Simulation summary

B3LYP-D4/C-PCM with no outer waters gives aqueous [In(C3H2O4)3]³⁻ (octahedral, singlet, ligand bound by 6 carboxyl O; ligand, in any protonation state: malonate) a largest harmonic wavenumber of 3165 cm^-1. B3LYP-D4/C-PCM with no outer waters gives the [Cu(CH₂N₅)₂(OH)(H₂O)₂]⁻ anion in water (square pyramidal, doublet, ligand bound by 2 ring N; ligand, in any protonation state: 5-aminotetrazolate) a largest harmonic wavenumber of 3818 cm^-1. B3LYP-D4/C-PCM with no outer waters gives aqueous [MnI(H2O)5]⁺ (octahedral, sextet) a largest harmonic wavenumber of 3833 cm^-1. B3LYP-D4/C-PCM with no outer waters predicts that the aqueous [RhCl(OH)(H₂O)₄]⁺ ion (octahedral, singlet) has a largest harmonic wavenumber of 3791 cm^-1.